Within RPBE ΔSCF on r2SCAN+rVV10 geometries, a surface Mo atom (bonded to O and 10 Mo, and to C of the adsorbate; 1.1 Å below the adsorbate-free surface's top heavy atom; one of 2 alike) beside intact adsorbed hexafluorobutadiene on Mo(110), with half a layer of O in threefold hollows (2×1) (coverage 0.89 per nm²) (remark: its lab check passed, but had no case like this; a bond of the surface opens) is found to have a Mo 3d5/2 BE (vs. EF, one-point calibration to experiment) of 227.93 eV and a XPS chemical shift of Mo 3d5/2 from the substrate component of 0.03 eV.